ZrCaK2Se4 (space group C2/m) by r2SCAN+rVV10 -> mean atomic volume 27.4 Å3/atom
AlAuO3 (space group C2/m) by r2SCAN+rVV10 -> G-modulus 36 GPa, Young's modulus (Y) 93 GPa
Fe2CaS4 (space group P21/c), transition: Néel by r2SCAN linear response, mean field -> mean-field Néel temperature T_N from linear-response theory 1705 K
MgY2Si2 (space group P4/mbm) by r²SCAN -> E_form -0.79 eV per atom